V_O in a-In-Ga-Zn-O (In:Ga:Zn = 2:1:2), site-averaged
functional: HSE06 hybrid DFT
remark: a learned potential made the glass; not checked against measurements
minimum one-hop energy barrier for vacancy migration, charge +2: 0.60 eV

4H-SiC (space group P63mc), interstitial C next to interstitial C, 4H polytype, charge +1, spin 1/2, about Cs symmetry, nucleus: Si with 4 C at 1.86 to 1.89 Å, 2.8 Å from the atom with the most spin
functional: PBEsol on HSE06 geometries
remark: the isotropic part lacks core polarization
Fermi-contact hyperfine coupling a for silicon-29: -35.0 MHz
anisotropic HF interaction constant b for ²⁹Si (defined by A∥ = a + 2b): -4.05 MHz

amorphous Al2O3 with 7.2 OH per nm², reaction O-H* + InMe3 → O-InMe2* + CH4 (InMe3 = trimethylindium), 1.11 nm² cell, gas at 10 Pa
functional: transition-state theory on ωB97M-V//r²SCAN+rVV10
remark: not checked against measurements; one patch of a glass that a learned potential made; the slab has a lower form; with estimated vibrations
−kB d ln k_des/d(1/T) of the gaseous product at 250 °C: 0.21 eV
log10 k in s⁻¹ for the product desorption step at 250 °C: 12.6

gaseous InH2(tBu), name: (tert-butyl)dihydridoindium
functional: ωB97X-D3(BJ)
Hirshfeld charge on In: 0.46 e
charge from Hirshfeld population analysis on each terminal H bound to the central In: -0.16 e
Hirshfeld charge of the tBu ligand: -0.14 e

baddeleyite-type HfO₂, molybdenum interstitial
functional: r²SCAN with HSE06 band edges
remark: a lower state may be missing; less sure for a partly filled d or f shell; an unsure finite-size correction; the carriers may be the host's own; a charge may not be stable; the host's gap may be too narrow
ε(6+/5+) − Ev: 0.42 eV
Ec − ε(6+/5+): 5.26 eV

wurtzite Ga₀.₇₅Sc₀.₂₅N containing 4.17 at.% gadolinium relative to total cations, zero stress, one Ga₃₄Sc₁₂Gd₂N₄₈ special quasirandom structure (SQS)
functional: HSE06 on r²SCAN+rVV10 geometries
remark: this method missed its lab check; 4f levels left out
calculated VBM–CBM gap (counting any defect levels): 3.59 eV

β-Ga₂O₃, at 300 K within the relaxation time approximation
functional: r²SCAN + Boltzmann transport (3- and 4-phonon and isotope scattering)
frequency up to which the spectral thermal conductivity integrates to 10% of κ_lat: 0.72 THz
frequency up to which the spectral thermal conductivity integrates to 50% of κ_lat: 2.3 THz
frequency up to which the spectral thermal conductivity integrates to 90% of κ_lat: 6.5 THz

silanol-terminated SiO₂(101) in the α-cristobalite structure, αOH = 4.9 OH/nm² (single silanols only), reaction O-SiMe3* + H2O → O-H* + SiMe3(OH) (inhibitor's displacement; following O-H* + SiMe3(NMe2) → O-SiMe3* + HNMe2; the grafted Si is bonded to one O of the surface), surface supercell of 1.63 nm²
functional: transition-state theory on r²SCAN+rVV10
remark: not checked against measurements
log10(rate/s⁻¹) per free site from the gas at 1 Torr, 100 °C: -12.8
log10(rate/s⁻¹) per free site from the gas at 1 Torr, 200 °C: -9.9
log10(rate/s⁻¹) per free site from the gas at 1 Torr, 300 °C: -7.9
log10(rate/s⁻¹) per free site from the gas at 1 Torr, 400 °C: -6.6
log10 k_ads→TS (k in s⁻¹) at 100 °C: -10.3
log10 k_ads→TS (k in s⁻¹) at 200 °C: -5.6

anatase-phase TiO₂ in which 2 Zn and 4 Ta replace Ti atoms in a cell of 12 formula units, most stable arrangement identified, cell fully relaxed at 0 GPa
functional: DFT-LDA
remark: the same calculation in r2SCAN+rVV10 missed its lab check; these methods wrongly put other TiO2 phases below rutile
total energy with respect to the rutile phase: 3.5 meV per formula unit

Cl/Si(001)-(2×1), reaction PH3(g) + Cl* → PH2* + HCl(g) (exchange with a surface group; the two bonds swap partners) at a surface Ge atom next to Ge, surface supercell of 2.36 nm²
functional: ωB97M-V//r²SCAN+rVV10
remark: not checked against measurements
activation energy from the adsorbed state: 0.81 eV
transition state energy with respect to the isolated reactants: 0.66 eV
backward barrier from an intermediate: 0.36 eV

O vacancy with added NH near the a-Al₂O₃/a-InGaZn₄O₇ interface, distance from interface 1 into the amorphous Al₂O₃: 0.1 Å
functional: r2SCAN meta-GGA
remark: one site in one model; this method missed its lab check
r(N-H) at charge +2: 1.018 Å
harmonic N-H stretch frequency at charge +2: 3426 cm-1
anharmonic nitrogen-hydrogen stretching wavenumber, charge +2: 3264 cm-1
harmonic N–D stretching frequency, charge state +2: 2503 cm-1
anharmonic N-deuterium stretching vibrational frequency in the +2 charge state: 2417 cm-1

Cl on O's site in amorphous In-Ga-Zn oxide (In:Ga:Zn = 2:3:1), at an O site originally bonded to Ga at 1.85 Å, Ga at 2.02 Å, In at 2.09 Å, Fermi level at the conduction band minimum, against ½Cl2 and ½O2
functional: HISS
remark: a learned potential made the glass; not checked against measurements; one site in one model
E^f (q = +1): 1.73 eV
E^f (q = -1): 3.83 eV

monoclinic O₂Zr, lithium substituting for zirconium, net spin moment: 1 μB for charge -2, 0 μB for charge -3
functional: r2SCAN meta-GGA
remark: one charge is never the lowest (negative U); such barriers missed their lab check, and real ones can be far lower
classical electron-capture energy barrier from the crossing of the configuration-coordinate curves, initial charge -2: 1.03 eV

otherwise clean Ge(001)-2×1 in which the first atom's dimer partner is one As atom, reaction H* + H* → H2(g) (recombinative desorption) at neighbouring atoms of two dimers in one row (Ge-H and Ge-H), surface supercell of 2.56 nm²
functional: r²SCAN+rVV10
remark: this method missed its lab check on barriers
E_act: 1.63 eV
Ea,rev (from adsorbed products): 0.37 eV

S-doped GaAs (F-43m, 6.9×10²⁰ cm⁻³, 3.12% of As sites substituted), periodic dopants in charge state q = 0, undoped lattice parameters from r2SCAN, w/o SOC
functional: LAK on r²SCAN geometries
remark: the same calculation in HSE06 missed its lab check
absorption-edge blueshift of the pristine host in the rigid-band approximation (RBA) at equivalent electron doping: 0.644 eV
rigid-band electron optical effective mass of the undoped host at equal carrier density: 0.212 mₑ
unscreened plasma energy Ep for an equal density of conduction electrons in the frozen band structure of the undoped crystal: 2.11 eV

clean (110) surface of molybdenum, reaction Ru(tmm)(CO)3 → Ru(tmm)(CO)2* + CO* (Ru(tmm)(CO)3 = tricarbonyl(trimethylenemethane)ruthenium) at a full inhibitor layer of trimethoxy(propyl)silane (bound by Si(nPr)(OMe)3 → SiC5H13O2* + CH2O* + ½ H2; 2.0 per nm²), less one molecule per cell,, 10 Pa gas pressure, 1.54 nm² cell
functional: transition-state theory on r²SCAN+rVV10
remark: not checked against measurements; the inhibitors move aside, over an unknown barrier; with estimated vibrations
Arrhenius activation energy of the reaction from the adsorbed state at 250 °C: 0.76 eV
log₁₀ of the Arrhenius prefactor for the surface reaction starting from the adsorbed state, in s⁻¹, at 250 °C: 13.1
common logarithm of the forward reaction rate coefficient (per second, from the adsorbed state) at 250 °C: 5.7
decadic logarithm of the reverse reaction rate constant, k in s⁻¹, at 250 °C: 12.7
log10 of the forward turnover frequency in s⁻¹ at 250 °C, neglecting the reverse reaction: 4.2

pair of neutral Ne and S atoms in vacuum, b = 0 trajectory on the lowest electronic state found, as a function of relative translational energy
functional: scalar-relativistic CCSD(T)
remark: not checked against measurements
minimum internuclear distance at a collision energy of 1 eV: 2.079 Å
minimum internuclear distance at a collision energy of 3 eV: 1.669 Å
minimum internuclear distance at a collision energy of 10 eV: 1.275 Å
minimum internuclear distance at a collision energy of 30 eV: 1.016 Å
minimum internuclear distance at a collision energy of 100 eV: 0.774 Å
minimum internuclear distance at a collision energy of 300 eV: 0.577 Å

single Sb atom on suspended single-layer 1T-HfS₂ with one V_S in the top face, adsorbed from above
functional: r²SCAN+rVV10
net Bader charge of Sb: -0.67 e
Hirshfeld moment on Sb: 0.51 μB
total spin moment M_tot: 1 μB
d_min(Sb–Hf): 2.94 Å

a-InGaO (In:Ga = 1:1), In atom (bonded to 5 O; 2.07 Å from the defect) at an O vacancy (charge +2; the missing O was bonded to 2 In and 1 Ga; nearest metals In at 2.1 Å, In at 2.4 Å, Ga at 2.6 Å, Ga at 3.6 Å and In at 3.7 Å)
functional: HSE06 on r²SCAN geometries
remark: such values missed their lab check, which had only other elements; a learned potential made the glass; includes a lasting rearrangement of the glass
QCC C_Q for In-115: -284 MHz

W6 cluster adsorbed on clean TiN(100), lowest total energy among the structures sampled, no cluster-surface reaction
functional: RPBE
remark: the same calculation in r2SCAN+rVV10 missed its lab check; a larger cell may hold a lower, longer shape
energy released per atom when isolated adatoms aggregate into the cluster (positive if exothermic): 2.60 eV
energy per atom above the bulk-metal reference: 2.28 eV
cohesive energy per atom of the adsorbed cluster, including its bonding to the surface, vs. free atoms (positive = bound): 5.38 eV
energy required to break up into separate 4- and 2-atom clusters on the surface: 3.41 eV
energy required to break up into separate 3- and 3-atom clusters on the surface: 5.07 eV

one Pd atom on a free-standing octahedral (1T) TiS₂ monolayer missing one S atom from the upper face and a nearest S atom from the lower face
functional: HSE06+rVV10 on r²SCAN+rVV10 geometries
remark: not checked against measurements; the empty opening is metastable; a trap on the path costs more to leave; assumes that the spin changes freely
cross-layer diffusion barrier starting at the landing site: 0.21 eV

Ru in place of one W atom 4.4 Å below the W(110) surface
functional: BEEF-vdW on rescaled rev-vdW-DF2 geometries
remark: the same calculation in rev-vdW-DF2 missed its lab check on pure metals
formation energy of substitutional Ru on the W site (referenced to the elemental solids): 0.77 eV

an isolated pair of neutral Sc and Rh atoms, lowest electronic state found, relative to the separate atoms
functional: scalar-relativistic PBE0
remark: not checked against measurements
interatomic potential energy U(r) at r = 1.2 Å: 34.85 eV
interatomic potential energy U(r) at r = 1.3 Å: 18.61 eV
interatomic potential energy U(r) at r = 1.4 Å: 8.562 eV
interatomic potential energy U(r) at r = 1.5 Å: 2.502 eV
interatomic potential energy U(r) at r = 1.6 Å: -1.024 eV
interatomic potential energy U(r) at r = 1.8 Å: -3.936 eV

wurtzite GaN containing 8.33 at.% scandium relative to total cations, (0001) film, +1% biaxial strain, Ga₄₄Sc₄N₄₈ SQS cell, homogeneous polarization switching via the h-BN-like structure
functional: DFT (PBEsol)
remark: the same calculation in r2SCAN+rVV10 missed its lab check; real films switch at far lower fields
Ec,int from the path's maximum slope, forward direction: 35.0 MV/cm
intrinsic switching field from the maximum slope of the energy path, backward: 35.1 MV/cm

amorphous In-Ga-Zn oxide (In:Ga:Zn = 2:2:1), O atom (bonded to 2 In, 1 Ga and 1 Zn; 3.70 Å from the defect) at interstitial H (charge +1; as a hydroxyl; nearest metals Zn at 2.3 Å, Zn at 2.5 Å, In at 2.7 Å, Ga at 2.9 Å and Ga at 3.0 Å)
functional: r2SCAN meta-GGA
remark: not checked against measurements; a learned potential made the glass; includes a lasting rearrangement of the glass; without the cell's charged background, about 0.2 eV higher per unit of positive charge; with the core hole its sign may differ
ΔEB(O 1s, initial state) with respect to the pristine-film O average: 0.30 eV
initial-state ΔBE(O 1s) vs. the same atom without the defect: 0.05 eV

amorphous In-Ga-Zn oxide (In:Ga:Zn = 10:1:1), O atom (neighbours Zn at 1.93 Å (which has 4 O), In at 2.01 Å (4 O), In at 2.08 Å (6 O)), defect-free, quenched sample 4, 1 eV broadening, energy scale calibrated to ZnO's measured peak
functional: r²SCAN with a full core hole
remark: not checked against measurements; a learned potential made the glass
O K-edge XANES peak height (absolute cross section, peak 1 of 4): 0.91 Mb
O K-edge XANES peak height (absolute cross section, 2nd of 4 peaks): 0.86 Mb
oxygen K-edge X-ray absorption cross section at peak 3 of 4: 0.63 Mb
O K-edge XAS peak cross-section (peak 4 of 4): 0.42 Mb

clean (0001) surface of ruthenium, reaction HfCl4 → HfCl3* + Cl* at a full inhibitor layer of thiophene (bound by thiophene → C4H4S*; 2.5 per nm²), less one molecule per cell,, 10 Pa gas pressure, 1.57 nm² cell
functional: transition-state theory on r²SCAN+rVV10
remark: not checked against measurements; an unconfirmed saddle; with estimated vibrations
decadic logarithm of the reverse reaction rate constant, k in s⁻¹, at 250 °C: 10.4
log10 γ (γ = reaction probability per collision) at 250 °C: 0.0

V_O with 2 added H near the a-HfO₂/a-In₃GaZn₂O₈ interface, distance from interface 2 into the amorphous HfO₂: 0.0 Å
functional: r2SCAN meta-GGA
remark: one site in one model; shallow levels aren't counted; the passivant doesn't stay bonded at the defect; a nearby site is lower; a lower state of another sort isn't counted; includes a wider rearrangement of the stack
stable charge state q for any EF in the a-In₃GaZn₂O₈ gap: 4 e

bare WC(0001), ending in W versus methylated amorphous SiO2 (a model of SiOCH), with 2.8 Si-CH3 and 1.4 OH per nm², initial uptake of bis(ethylcyclopentadienyl)ruthenium after the inhibitor aniline (100 Pa; a layer with a one-molecule gap in each cell wherever it stays), precursor gas at 10 Pa
functional: transition-state theory on r²SCAN+rVV10 (no better than guessing on published processes)
remark: this method missed its lab check on sticking probabilities; first steps on ideal surfaces, not a film's selectivity; one patch of a glass that a learned potential made; the limits are for a further step that takes 1 s or no time; the slab may have a lower form; this approach missed its lab check on selectivity; uptake on SiOCH is rough; uptake on WC(0001) may be too high
lower-bound estimate of the decadic logarithm of the uptake-rate ratio of WC(0001) to SiOCH at 150 °C: 18.8
upper end of the estimated range of log10 of the WC(0001)-to-SiOCH uptake rate ratio at 150 °C: 22.8

the gas-phase dissociative ionization e⁻ + VCl3I → VCl2I + Cl⁺ + 2 e⁻
functional: B2GP-PLYP-D3(BJ)//ωB97X-D3(BJ)
remark: not checked against measurements
thermochemical threshold at 0 K: 16.44 eV

an O vacancy in amorphous In-Zn oxide (In:Zn = 1:5), mean over sites
functional: DD-PBE0
remark: a learned potential made the glass; may be too deep; leaves out levels buried in the valence band, so may be too shallow; some of its traps are shallow in r2SCAN, and may ionise in a larger cell
ε_def − E_CBM (occupied Kohn-Sham level), q = 0: -1.58 eV

the gas-phase abstraction SiCl(CH3)3 + H → SiCl(CH2)(CH3)2 + H2
functional: ωB97X-D3(BJ)
ΔS‡ (298 K, 1 bar, doublet path, vs. separated reactants): -86.8 J/(mol K)
zero-point energy of the doublet transition state relative to the separated reactants: -6.0 kJ mol⁻¹